First-principles data

According to r2SCAN on HSE06 geometries, Nb on Al's site in α-Al2O3 (R-3c) (charge +1, spin 1/2, about C1 symmetry, nucleus: Al with 6 O at 1.84 to 1.99 Å, 3.54 Å from the atom with the most spin) (remark: the isotropic part lacks core polarization) has an isotropic ²⁷Al hyperfine coupling a of 21.5 MHz and an axial ²⁷Al hyperfine coupling b (A∥ = a + 2b) of 1.61 MHz.
At the DFT (PBEsol) level, chromium interstitial migration in 4H-silicon carbide (P6_3mc, hexagonal) (path: the lowest for long-range travel within one plane, charge +1) (remark: a change of spin could lower the barrier; not checked against measurements) shows a migration barrier of 3.10 eV and a migration volume (positive if pressure raises the barrier) of 8.1 Å³.
At the r2SCAN ΔSCF on r2SCAN+rVV10 geometries level, a Br atom (in Br3Ti; bonded to Ti, and to Ni of the surface; one of 2 alike) of reacted TiBr4 (split into Br3Ti (on Ni and Si) and Br (on Si)) on clean NiSi(010) surface (indexed in Pnma with b as the shortest axis) (surface coverage 0.89 nm⁻²) (remark: not checked against measurements; the thin slab distorts; the surface is metastable, as it has a lower form; other products may be lower) shows a core-level Br 3d5/2 binding-energy shift (relative to Br bonded to Ti in gaseous TiBr4, after adding the adsorbate-free surface's work function) of -2.38 eV, an initial-state part of the Br 3d5/2 shift (relative to Br bonded to Ti in gaseous TiBr4, after adding the adsorbate-free surface's work function) of -0.31 eV and a final-state (screening) part of the Br 3d5/2 shift (relative to Br bonded to Ti in gaseous TiBr4, after adding the adsorbate-free surface's work function) of -2.07 eV.
At the HSE06 ΔSCF on r2SCAN+rVV10 geometries level, an O atom (in C3HCoNO4; bonded to N, and to Si of the surface) of reacted Co(CO)3(NO) (turned into C3HCoNO4 (with H from the slab, on Si)) on silicon (100) surface (2×1) whose dimers each carry one hydrogen atom and one OH group, with all the groups on the same side of the row (surface coverage 0.85 nm⁻²) (remark: not checked against measurements; the surface is metastable, as it has a lower form; other products may be lower; less sure, as electrons probably drifted into a level that the hole pulls down) shows a core-level O 1s binding-energy shift (relative to O bonded to N in gaseous Co(CO)3(NO)) of -3.39 eV.
According to LAK on r2SCAN geometries, AlP (F-43m) with C on 3.12% of the Al sites (7.6×10²⁰ cm⁻³) (periodic array of neutral dopants, at the undoped r2SCAN lattice, no spin-orbit coupling) (remark: not checked against measurements) has a calculated mean energy of the minority-spin impurity band in the gap (above the valence band edge) of 2.13 eV, a calculated bottom of the minority-spin impurity band in the gap (above the valence band edge) of 1.86 eV, a calculated top of the minority-spin impurity band in the gap (above the valence band edge) of 2.21 eV, a filling of the minority-spin impurity band in the gap of 2 %, a share on C of the minority-spin impurity band in the gap of 22 % and a share on C's neighbors of the minority-spin impurity band in the gap of 39 %.
At the HSE06//r2SCAN+rVV10 level, the removal of one surface atom as YBr3(g) on initially bare Y2O3(111) slab in the bixbyite structure with 1.5 O/nm² removed and 2 Br added in place of each (1.94 nm² surface cell) (remark: not checked against measurements; an upper bound) shows a removal energy (at the easiest site found, with any ligands taken from the surface) of 6.93 eV.
According to PBE0-D3(BJ) on r2SCAN+rVV10 geometries, one H2O molecule in amorphous GeSe (at one cell's bottleneck, in a ring of 8 Ge and 6 Se atoms, centred 2.29 Å from the nearest atom of the undisturbed glass, closest contact O to Ge 2.09 Å) (remark: not checked against measurements; a learned potential made the glass; a lower path may be missing) has a barrier to permeation (highest point of the easiest path through the glass, relative to the free gas) of 0.71 eV and a barrier to diffusion (highest point of the easiest path through the glass, relative to the lowest site) of 1.20 eV.
According to DFT (PBEsol), rock-salt GaN co-doped with 16.7 at.% Li and 16.7 at.% Ta (cation basis) (0 GPa, Ga32Li8Ta8N48 quasirandom supercell, single configuration) (remark: the same calculation in HSE06 missed its lab check) has a calculated band gap (counting any defect levels) of 1.57 eV.
At the r2SCAN meta-GGA level, Hf on La's site next to a vacancy of La in hexagonal La2O3 (P-3m1) (charge -2, on the O site with 4 La at 2.37 to 2.45 Å) shows a Bader charge of O (one atom 1.2 Å from the defect's centre) of -1.35 e, a Bader charge of O (one atom 2.2 Å from the defect's centre) of -1.38 e, a Bader charge of La (one atom 2.3 Å from the defect's centre) of 2.07 e, a Bader charge of O (one atom 2.3 Å from the defect's centre) of -1.35 e, a Bader charge of O (one atom 2.9 Å from the defect's centre) of -1.38 e and a Bader charge of O (one atom 3.1 Å from the defect's centre) of -1.39 e.
At the RPBE//rev-vdW-DF2 level, NO adsorbed on Ir(111) precovered with 7.8 CO per nm² (1.03 nm² cell) (remark: the same calculation in rev-vdW-DF2 missed its lab check on clean surfaces) shows an adsorption energy (negative if bound) of -0.88 eV and a change in adsorption energy from the clean surface (positive if weaker) of 0.67 eV.
At the r2SCAN+rVV10 level, a polar orthorhombic Hf0.5Zr0.5O2(111) thin film (space group Pca2_1) with platinum (111) top and bottom electrodes shorted together (6 cation planes thick, ordered alloy, fcc Pt strained to fit the film, abrupt single-domain model, polarization counted from cubic fluorite, with Ta in place of all the outermost cations and 1/2 O added for each outermost cation at its top interface, polarized away from the top interface, at the interface that the polarization points away from) (remark: not checked against measurements; an electrode reconstructed; the film reconstructed here) shows an areal density of contacts from the film's O to the electrode's Pt of 4.4 per nm², a shortest length of contacts from the film's O to the electrode's Pt of 1.97 Å, a mean length of contacts from the film's O to the electrode's Pt of 2.02 Å, an areal density of contacts from the film's Ta to the electrode's Pt of 2.2 per nm², a shortest length of contacts from the film's Ta to the electrode's Pt of 3.67 Å and a mean length of contacts from the film's Ta to the electrode's Pt of 3.67 Å.
According to r2SCAN-D4//ωB97X-D3(BJ), the gas-phase reaction Hf(N(CH3)2)3Cp + SiH(NH2)3 → HfH(N(CH3)2)3 + Si(NH2)3(cyclo[CHCHCHCHCH]) (second reactant: a molecular model of a hydride on nitride; surface modeled: silicon nitride) (remark: not checked against measurements; the saddle lies below the separated products; another of the model's groups binds in the highest saddle, which may lie too low) has an activation enthalpy at 298 K (from separated reactants, singlet path) of 116.1 kJ/mol.
At the rev-vdW-DF2 level, SiH2Cl adsorbed on Si-terminated TaSi2(10-12) precovered with 7.9 Br per nm² (1.53 nm² cell) (remark: this method missed its lab check on clean surfaces; the surface itself rearranges; the layer rearranges into a higher form than its reference, and a lower one may exist; an adsorbed state may be short-lived; the layer has a lower arrangement that the search missed; may include a further rebuilding of the surface) shows a formation energy (against SiH4(g), HCl(g) and H2(g)) of -0.58 eV and a change in adsorption energy from the clean surface (positive if weaker) of 1.19 eV.
According to r2SCAN meta-GGA, an O atom (bonded to 3 In; 3.11 Å from the defect) at an O vacancy holding one H (charge -1; as H on metal; the missing O was bonded to 1 In and 2 Ga; nearest metals In at 1.7 Å, Ga at 1.9 Å, Ga at 2.4 Å, In at 3.2 Å and Ga at 3.4 Å) in indium gallium oxide (amorphous, 2 In per 1 Ga) (remark: not checked against measurements; a learned potential made the glass; it may ionize in a larger cell; metals trap two of the electrons, and in HSE06 such forms are almost never as stable as charge +1; without the cell's charged background, about 0.2 eV higher per unit of positive charge; with the core hole its sign may differ) has an initial-state O 1s binding-energy shift (relative to its element's mean in the defect-free film) of -0.21 eV and an initial-state O 1s binding-energy shift (relative to the same atom without the defect) of 0.03 eV.
According to r2SCAN+rVV10, a Si atom (in I3Si; bonded to 3 I, and to O of the surface) of reacted SiI4 (split into I3Si (on Hf and O) and I (on Hf)) on HfO2(-111) (monoclinic, hydroxylated, 2.3 terminal OH nm⁻² + 2.3 bridging OH nm⁻²) (surface coverage 0.76 nm⁻²) (remark: other products may be lower) has a shortest bond length Si-I of 2.42 Å, a longest bond length Si-I of 2.46 Å, a bond length Si-O (to the surface) of 1.60 Å and a height above the adsorbate-free surface's top heavy atom of 1.0 Å.
According to PBEsol on r2SCAN geometries, gallium diffusing by the vacancy mechanism in tetragonal MoSi2 (molybdenum disilicide) (I4/mmm, tetragonal) (replacing silicon, with a silicon-site vacancy as its partner) (remark: not checked against measurements; may not be converged with the cell's size) has a solute-vacancy binding energy (positive if they attract) of -0.12 eV.